Calculations on ScIn2GaO6 in R3 with GW (G0W0 from PBEsol) yield a calculated electronic band gap of 3.8 eV.